[TASK] InGa4N3As2 [R3m, #160]: DOS near E_F (about ±0.2 eV) = 0.080 states/eV per atom
[HSE12s+SOC] BaCu4As2 [Cmmm, #65], +1.2% (100) biaxial strain: DOS near E_F (about ±0.2 eV) = 0.274 states/eV per atom, mean in-plane normal stress in the tension-positive convention = 1.500 GPa